Computed values

YPt2Sn (space group P6_3/mmc, hexagonal), -1.5% uniaxial strain along [1-100] | DFT-r2SCAN | density of states within about 0.2 eV of the Fermi energy: 0.410 states/eV per atom | E_strained − E_unstrained: 2.108 meV per atom | uniaxial tensile stress (negative in compression): -2.311 GPa
ZrNbS4 (space group P2/m) | optB88-vdW | density of states within about 0.2 eV of the Fermi energy: 0.435 states/eV per atom
Zn3STe2 (space group Imm2, orthorhombic) | r2SCAN0 | computed bandgap: 3.10 eV
LiZrPdAl (space group P-43m, cubic) | PET-OMat-S (machine-learned potential) | B0: 94 GPa
Ta2NbW8 (space group C2/m, monoclinic) | MACE-MPA-0 (machine-learned potential) | lowest optical phonon frequency at Γ (imaginary shown as negative): 102.5 cm⁻¹
Co2Rh3Pt2 (space group C2/m, monoclinic) | r2SCAN+rVV10 | density of states within about 0.2 eV of the Fermi energy: 1.059 states/eV per atom | degree of spin polarisation around EF: -14.22 % | maximum local spin moment: 2.260 μ_B
Zr2Hf4TaMoGe4 (space group I4mm, tetragonal) | N12 | volume: 18.1 Å³ per atom
CoPt3 (space group I4/mmm, tetragonal) | DFT-r2SCAN | B0: 243 GPa